r2SCAN+D4 gives the cesium thallium chloride Cs3Tl2Cl5 (P4/mmm) (remark: doubtful: it includes the strain energy of another functional's geometry) an enthalpy of formation of -1.82 eV per atom.
PBE gives the yttrium scandium aluminum nitride Y3Sc2AlN6 (P3m1) (ordered P3m1 structure with 7% unlike-atom pairs) an enthalpy of formation of -1.58 eV per atom.